First-principles data

When (C2H7ON4)(C2N3) (space group C2/c) is calculated with r²SCAN+rVV10, the compression modulus is 22 GPa.